Compound & Space group & Case & Functional & Result \\
\hline
(112̄0)-oriented intermetallic Cs₂Rb₂HgBi₂ surface & R3̄m & t_film = 15.9 Å & PBEsol & VBM depth below vacuum 2.81 eV \\
BaAu6Ge & R-3m & (10-10) surface, 9.8 Å film & PBEsol & DOS near E_F (about ±0.2 eV) 0.356 states/eV per atom \\
SrRh₆GeAs₃ & P6̄m2 & Sn-on-As substitution (Sn_As), substituted fraction x = 1/9 & PBEsol & DOS near E_F (about ±0.4 eV) 0.454 states/eV per atom \\
Sc₆Se₅S & C2/m & - & SevenNet-l3i5 (machine-learned potential) & formation energy per atom -1.67 eV/atom \\